Task: estimate the GGA-PBEsol result for MgAuZn2 [I-4m2].
Answer: volume 16 Å³ per atom